WS$_2$, 2D sheet, under an in-plane biaxial strain of +1.6% by HSE06@PBE -> CBM depth below vacuum 3.9 eV
PbScPBr$_2$ (P$\bar{6}$m2), at p = 1.5 GPa by rVV10 (remark: without LO-TO splitting) -> highest phonon wavenumber at q = 0 (without LO–TO splitting) 401 cm^-1
VNbO4 (Cmmm), +3% biaxial strain in the (010) plane, other dimensions held by PBEsol -> mean nearest-neighbour (NN) spacing 2.015 angstrom, shortest center-to-vertex distance in the V coordination polyhedron 2.010 angstrom, maximum first-shell bond length around vanadium 2.024 angstrom
PtSnS$_4$, 2D sheet, under an in-plane biaxial strain of +2% by PBEsol -> strain energy 9.260 meV per atom, mean in-plane stress (σ$_{xx}$ + σ$_{yy}$)/2 (negative in compression) 1.887 N/m
TiCuPbO$_4$ (I4mm) by PBE -> volumetric mass density 6.985 g/cm3, mean nearest-neighbour (NN) spacing 2.044 angstrom, unit-cell parameter a 3.683 angstrom, lattice constant c 13.41 angstrom, ⟨d⟩ from the Pb site to its 8 NNs 2.872 angstrom
Ti$_4$Si$_3$Ge (P2/m), at p = 10 GPa by AM05 -> DOS within ~0.2 eV of E$_F$ 0.544 states/eV per atom
Ga$_3$NPAs (P3m1) by PBE (remark: doubtful: it includes the strain energy of another functional's geometry) -> heat of formation -0.1 eV atom⁻¹
RuTiLa$_2$O$_6$ (P4/mmm) by PBE -> volume per atom 12 A^3/atom